Simulation summary

Q: What does ωB97M-V//PBE0-D3(BJ) give for the gas-phase reaction GaH3 + HF → GaH2F + H2 (remark: not checked against measurements; the barrier from the reactants' complex may be much higher)?
A: The one-step barrier height in enthalpy at 298 K with respect to the free reactants is 17.2 kJ/mol, the apparent Gibbs free energy barrier of the single step at 298 K and 1 bar, relative to infinitely separated reactants is 54 kJ/mol, the apparent Gibbs free energy barrier of the single step at 500 K and 1 bar, relative to infinitely separated reactants is 79 kJ/mol and the apparent Gibbs free energy barrier of the single step at 700 K and 1 bar, relative to infinitely separated reactants is 105 kJ/mol.

Task: estimate the ωB97M(2)//PBE0-D3(BJ) result for the gas-phase reaction SeH(OMe) → Se + MeOH (remark: not checked against measurements; the products need a change of spin).
Answer: one-step activation enthalpy at 298 K 166.8 kJ/mol

Task: estimate the ωB97M(2)//PBE0-D3(BJ) result for the gas-phase reaction Se(OEt)2 + H2O → Se(OH)(OEt) + EtOH (remark: not checked against measurements; the barrier from the reactants' complex may be much higher).
Answer: one-step barrier height in enthalpy at 298 K with respect to the free reactants 122.8 kJ/mol

Q: What does PBE0-D3(BJ)//ωB97X-D3(BJ) give for the gas-phase protolysis Cu(acac)2 + HCl → Cu(acac)Cl + Hacac (Hacac: acetylacetone (enol), acac: acetylacetonate) (remark: the same calculation in ωB97M-V missed its lab check on activation energies)?
A: The enthalpic barrier at 298 K from infinitely separated reactants along the doublet reaction path is 22.7 kJ/mol.

Q: What does CCSD(T)//ωB97X-D3(BJ) give for the gas-phase addition WO2Cl2 + CH4 → W(CH3O)(OH)Cl2 (remark: not checked against measurements; strong spin-orbit coupling is left out; its basis overbinds saddles with such heavy atoms, so the barrier is probably too low)?
A: The enthalpic barrier at 298 K from infinitely separated reactants along the singlet reaction path is 374.5 kJ/mol.

Q: What does PW6B95-D3(BJ)//ωB97X-D3(BJ) give for CrO2Cl2 + Zn(C2H5)2 → CrO2(C2H5)Cl + Zn(C2H5)Cl (gas-phase ligand exchange) (remark: not checked against measurements)?
A: The enthalpic barrier at 298 K from infinitely separated reactants along the singlet reaction path is 10.2 kJ/mol.

Q: What does ωB97M-V//PBE0-D3(BJ) give for the gas-phase reaction Si(OMe)4 + NH3 → Si(NH2)(OMe)3 + MeOH (remark: not checked against measurements; the barrier from the reactants' complex may be much higher)?
A: The one-step barrier height in enthalpy at 298 K with respect to the free reactants is 116.0 kJ/mol, the apparent Gibbs free energy barrier of the single step at 298 K and 1 bar, relative to infinitely separated reactants is 166 kJ/mol, the apparent Gibbs free energy barrier of the single step at 500 K and 1 bar, relative to infinitely separated reactants is 197 kJ/mol and the apparent Gibbs free energy barrier of the single step at 700 K and 1 bar, relative to infinitely separated reactants is 227 kJ/mol.

Task: estimate the r²SCAN-D4//PBE0-D3(BJ) result for the gas-phase reaction AlH2(NHMe) → AlH3 + HN=CH2 (remark: not checked against measurements; the saddle lies below the separated products).
Answer: one-step activation enthalpy at 298 K 146.7 kJ/mol